With DFT-r2SCAN, we obtain for orthorhombic RuO2 (Pbcn, no. 60) an incompressibility of 251 GPa. Experimentally, RuO2 (rutile, P42/mnm) has a bulk modulus of 270 GPa (isothermal).

With DFT-r2SCAN, we obtain for orthorhombic Mn2Pd (Immm, no. 71) an incompressibility of 115 GPa.